Calculated properties

HISS predicts that SrNiF<sub>4</sub> [Cmc2<sub>1</sub>] (remark: not the ground state) has a net magnetization of 0.33 μB per atom.